Computed values

the reaction cyclo[C(CH2CH3)(SiI3)CHCHCHCH]* → (EtCp)* + SiI3* on Co/Si-terminated CoSi2(110) | rev-vdW-DF2 (remark: not checked against measurements) | reaction energy with each species adsorbed separately: -1.66 eV
CuAu-ordered Ga0.5Al0.5As [No. 115], vanadium-on-Al substitution, an ordered alloy, in the growth that favours it most, with chemical potentials relative to the elements of -1.33 eV for V and -1.25 eV for Al | r²SCAN with HSE06 band edges (remark: not checked against measurements) | formation energy at the VBM for charge state +2: 1.52 eV | formation energy at the VBM for charge state +1: 1.21 eV | formation energy at the VBM for charge state 0: 1.20 eV | formation energy at the VBM for charge state -1: 2.79 eV | formation energy at the VBM for charge state -2: 5.24 eV | defect formation energy at mid-gap: 1.20 eV
SiH3CH3* → CH3* + SiH3* on silicon-terminated tetragonal WSi2(112) with 18.5 preadsorbed W/nm², 1.24 nm² cell | rev-vdW-DF2 (remark: this method missed its lab check on clean surfaces' barriers; the layer is metastable; only an estimate, as no saddle converged; further bonds break past the saddle) | Ea,app (from the gas-phase reactant): -2.80 eV
β-Ga2O3 [C2/m], Ge on Ga's site next to N on O's site, in its lowest form at each charge | DD-r²SCAN (remark: the supercell may bias an open shell's anisotropy; not checked against measurements) | minimum eigenvalue of the elastic dipole tensor P(q = +1), electron chemical potential at the VBM (positive for a defect that expands the host): -1.0 eV | intermediate principal component of the defect elastic dipole in charge state +1, Fermi energy at the valence-band maximum, positive for a defect that expands the host: 1.9 eV | highest principal component of the elastic dipole tensor, P_max (charge state +1, Fermi level at the valence band maximum, positive for expansion of the host): 2.4 eV